Q: What does DFT-PBE give for a (111) thin film of PtFe3 (about 11 Å thick, with Ru for the outermost Fe)?
A: The density of electronic states g(E) within roughly 0.2 eV on either side of the Fermi level is 1.341 states/eV per atom, the spin polarization near E_F is 9.51 % and the max. atomic spin moment m_s is 2.567 Bohr magnetons.

Experiment gives bulk SnO2 (rutile, P42/mnm) a band gap of 3.7 eV (0 K).
Q: What does DFT (r2SCAN) give for the (110) surface of rutile SnO2 (6.8 Å film)?
A: The calculated smallest direct gap is 1.710 eV.

Task: estimate the DFT-PBEsol result for the (100) surface of Ni3Fe in I4/mmm (5.3 Å film).
Answer: vacuum work function 4.56 eV

Task: estimate the DFT-PBE result for In3Al2GaN6 in Cm (remark: doubtful: it includes the strain energy of another functional's geometry).
Answer: ΔE_mix vs. R3m InGaN2 and R3m InAlN2 -0.894 meV atom⁻¹